First-principles data

* rhombohedral La₂MgMnO₆ [R3̄], for T = 300 K: r²SCAN+U cubic anharmonic force as a percentage of the harmonic force at classical thermal displacements 13, four-phonon scattering as a percentage of all scattering of heat-carrying phonons 17, percentage contribution of tunneling to thermal conductivity 13